First-principles data

GGA-PBE predicts that NbCrN [P4/nmm] has an electronic density of states near the Fermi level (within about 0.2 eV) of 0.384 states/eV per atom.
GGA-PBE predicts that B2 RuTi [Pm-3m, no. 221] ((110)-plane biaxial strain: -1.6%) has a lowest optical-branch frequency at the BZ center (negative for an imaginary mode) of 217.2 1/cm.
PET-MAD-S 1.6 (machine-learned potential) predicts that In4AsN3 [P-43m] has a hardness (Vickers, empirical estimate) of 6.249 GPa, a vL (polycrystal) of 4.963 km s⁻¹, a shear sound speed (polycrystalline) of 2.518 km s⁻¹ and an elastic-constant Debye temperature TD of 318.7 K.
GGA-PBEsol gives WC2 [P6_222, no. 180] a ρ of 13.18 g/cc, a ⟨dNN⟩ of 2.148 Å, a lattice constant a of 4.076 Å, a lattice constant c of 5.462 Å and a mean bond length between the C site and its 10 nearest neighbours of 2.276 Å.
optB88-vdW predicts that Ni2Pt3PdFe2 [Pmmm, no. 47] has a net spin moment of 1.1 μB per atom.
LDA predicts that TiPbLa2O6 [R-3, no. 148] ((0001)-plane biaxial strain: +2.4%) has a calculated minimum direct band gap of 2.029 eV.
GGA-PBEsol gives MgTiO3 [R3m] a lowest optical-branch frequency at the BZ center (negative for an imaginary mode) of -109.8 1/cm, a mean clamped-ion dielectric constant of 5.103, a static refractive index n(0) averaged over directions of 2.259 and an extraordinary minus ordinary refractive index of -0.155. In experiments on MgTiO3 (geikielite (hexagonal), R-3), the refractive index is 2.19 (mean index).
PET-OMat-S (machine-learned potential) predicts that GeTi2VO8 [Cmm2, no. 35] has a lowest optical-branch frequency at the BZ center (negative for an imaginary mode) of -122.0 1/cm.